With optB88-vdW, we obtain for a (10-10)-oriented surface of lanthanum iridium antimonide (LaIrSb) (P-62m, no. 189) (t_film = 6.5 Å) (remark: doubtful: it includes the strain energy of another functional's geometry) a surface energy γ of 1.15 J/m^2.
With r2SCAN meta-GGA, we obtain for a (010)-oriented surface of Fe-Co compound Fe₄Co (Fmmm, no. 69) (t_film = 7.9 Å) a surface energy γ of 2.57 J/m^2.
Calculations on the (110) surface of In2BiTe (Cmcm) (9.1 Å film) with HSE06 hybrid DFT (remark: doubtful: it includes the strain energy of another functional's geometry) yield a surface energy γ of 0.21 J/m^2.
With HISS, we obtain for a (100)-oriented surface of lanthanum nickel telluride (La₅NiTe₂) (Pbam, no. 55) (t_film = 4.0 Å) (remark: doubtful: it includes the strain energy of another functional's geometry) a surface energy γ of 0.64 J/m^2.
With r2SCAN meta-GGA, we obtain for a (110)-oriented surface of yttrium molybdenum nitride (YMoN₃) (P2₁/m, no. 11) (t_film = 8.9 Å) a surface energy γ of 0.94 J/m^2.
With DFT (PBEsol), we obtain for a (100)-oriented surface of AuCu₂SiS₄ (I-42m, no. 121) (t_film = 5.4 Å) a surface energy γ of 0.56 J/m^2.
With HSE06 hybrid DFT, we obtain for the (110) surface of chalcopyrite ZnSnN2 (I-42d) (8.4 Å film) a surface energy γ of 1.65 J/m^2.
With PET-OMat-S (machine-learned potential), we obtain for a (110)-oriented surface of cobaltous chromate (CoCrO₄) (Cmcm, no. 63) (t_film = 4.5 Å) a surface energy γ of 0.43 J/m^2.
With r2SCAN meta-GGA, we obtain for a (010)-oriented surface of Sr-Ca-Au compound Sr₄Ca₃Au₂ (C2/m, no. 12) (t_film = 6.2 Å) a surface energy γ of 0.52 J/m^2.
With PET-MAD-S 1.6 (machine-learned potential), we obtain for a (100)-oriented surface of lithium radium tin selenide (Li₂RaSnSe₄) (I-42m, no. 121) (t_film = 10.7 Å) a surface energy γ of 0.41 J/m^2.
Calculations on a (100)-oriented surface of silver mercury aluminum sulfide (AgHg₂AlS₄) (I-42m, no. 121) (t_film = 11.5 Å) with r2SCAN meta-GGA yield a surface energy γ of 0.39 J/m^2.
Calculations on the (001) surface of Mn2Co (I41/amd) (5.2 Å film) with MEAM (force field) (remark: not the ground state) yield a surface energy γ of 1.82 J/m^2.
With r2SCAN+SOC, we obtain for the (001) surface of Rh4InSn6 (I-42m) (14.5 Å film) a surface energy γ of 0.98 J/m^2.
With vdW-DF-C09, we obtain for the (010) surface of Pt5Ag (Cmmm) (11.8 Å film) (remark: doubtful: it includes the strain energy of another functional's geometry) a surface energy γ of 2.60 J/m^2.
Calculations on a (110)-oriented surface of Ba-Sr-Mg-In compound BaSrMgIn (F-43m, no. 216) (t_film = 8.8 Å) with r2SCAN meta-GGA yield a surface energy γ of 0.53 J/m^2.
With r2SCAN+D3(BJ)-ATM, we obtain for the (100) surface of Ag7In3 (C2/m) (7.3 Å film) a surface energy γ of 1.03 J/m^2.
With DFT (PBEsol), we obtain for a (100)-oriented surface of Ta-Ga compound Ta₅Ga₃ (I4/mcm, no. 140) (t_film = 10.2 Å) a surface energy γ of 2.83 J/m^2.
With SCAN+rVV10, we obtain for a (10-10)-oriented surface of Mn-Ir-Al compound MnIr₃Al₂ (P-3m1, no. 164) (t_film = 14.7 Å) (remark: doubtful: it includes the strain energy of another functional's geometry) a surface energy γ of 3.10 J/m^2.
With DFT (PBEsol), we obtain for a (100)-oriented surface of platinum palladium boride (Pt₂PdB) (Cmcm, no. 63) (t_film = 5.1 Å) a surface energy γ of 1.89 J/m^2.
With PET-MAD-S 1.6 (machine-learned potential), we obtain for the (110) surface of Fr3IrF6 (Fm-3m) (13.6 Å film) (remark: doubtful: the cells may differ in a second way, such as a distortion that only some of them made, so their differences needn't come from the stated change) a surface energy γ of 0.20 J/m^2.
Calculations on a (001)-oriented surface of Nb-Pd compound Nb₈Pd (Fmmm, no. 69) (t_film = 6.9 Å) with PET-OMAD-S (machine-learned potential) yield a surface energy γ of 2.42 J/m^2.
Calculations on a (100)-oriented surface of yttrium nickel silicide (Y₃Ni₂Si₂) (Immm, no. 71) (t_film = 6.0 Å) with MACE-MPA-0 (machine-learned potential) yield a surface energy γ of 1.44 J/m^2.
With r2SCAN-L, we obtain for a (010)-oriented surface of magnesium germanium nitride (MgGeN₂) (P2₁/c, no. 14) (t_film = 9.8 Å) (remark: doubtful: it includes the strain energy of another functional's geometry) a surface energy γ of 1.52 J/m^2.
Calculations on a (110)-oriented surface of Hf-Pd-In compound HfPd₂In (P4/mmm, no. 123) (t_film = 7.1 Å) with r2SCAN meta-GGA yield a surface energy γ of 1.19 J/m^2.